{"compound": "bare (100) face of TiN", "system": "reaction Mo(PhEt)2 → Mo(PhEt)* + PhEt* (Mo(PhEt)2 = bis(ethylbenzene)molybdenum) at a full inhibitor layer of butanethiol (bound by BuSH → C4H9S* + ½ H2; 5.6 per nm²), 1.78 nm² cell", "method": "r²SCAN+rVV10", "remark": "not checked against measurements; a structure isn't fully relaxed; from a constrained structure, not a true saddle; its electronic state is in doubt; the inhibitors move aside, over an unknown barrier; the reference layer relaxed to a lower form", "energy barrier with respect to the adsorbed state [eV]": 10.03}
{"compound": "a-InGaZnO₄ cooled at a rate of 3 × 10¹² K/s", "system": "O atom (neighbours Ga at 1.82 Å (which has 4 O), Zn at 1.98 Å (5 O), Zn at 2.03 Å (4 O), In at 2.24 Å (6 O); 2.3 Å from the defect) at an O vacancy (charge +2; the missing O was bonded to 2 Ga and 2 Zn; nearest metals Ga at 2.1 Å, Zn at 2.2 Å, Zn at 2.3 Å, Ga at 2.3 Å and In at 3.4 Å)", "method": "HSE06 on r²SCAN geometries", "remark": "such values missed their lab check; a learned potential made the glass; the sign means little, as η is near 1", "nuclear quadrupole coupling constant C_Q of ¹⁷O [MHz]": -2.70, "asymmetry parameter of the nuclear quadrupole interaction": 0.92}